Simulation summary

Ca2MgPt4Si3 [P-4m2], neutral Si-on-Pt antisite (site 2 of 3), 30-atom cell; r2SCAN; density of states N(E) averaged over approximately EF ± 0.4 eV 0.440 states/eV per atom
Zr2GaN [P6_3/mmc], neutral Ga vacancy (V_Ga), 32-atom cell; PBEsol; density of states N(E) averaged over approximately EF ± 0.4 eV 0.426 states/eV per atom
La9AlSn2 [P4/mmm], Bi on the Sn site (Bi_Sn), 1 in 4; r2SCAN; density of states N(E) averaged over approximately EF ± 0.4 eV 1.166 states/eV per atom
Y3IrPd2Al3 [P31m]; LDA; density of states N(E) averaged over approximately EF ± 0.4 eV 0.705 states/eV per atom
Rh4Al [I4/m]; PBEsol; density of states N(E) averaged over approximately EF ± 0.4 eV 0.952 states/eV per atom; polycrystalline shear modulus in the Voigt-Reuss-Hill approximation 118.1 GPa; Hill Young's modulus EH 306.7 GPa; elastic stiffness constant C11 375.4 GPa; elastic stiffness constant C12 191.6 GPa; elastic stiffness constant C13 199.2 GPa
LaYIn6 [P4/mmm]; r2SCAN; density of states N(E) averaged over approximately EF ± 0.4 eV 0.432 states/eV per atom
TaRuCoPt [Pmmm], Fe on the Co site (Fe_Co), 1 in 8; PBEsol; density of states N(E) averaged over approximately EF ± 0.4 eV 0.784 states/eV per atom; spin polarization near the Fermi level -3.21 %; total spin magnetic moment of the cell 1.172 μ_B; highest spin magnetic moment among all atomic sites 1.546 μ_B
LiZrMn2Se6 [P-3m1], neutral Se vacancy (next to 3 Zr), 30-atom cell; MVS; density of states N(E) averaged over approximately EF ± 0.4 eV 0.462 states/eV per atom; spin polarization near the Fermi level 64.78 %; highest spin magnetic moment among all atomic sites 3.939 μ_B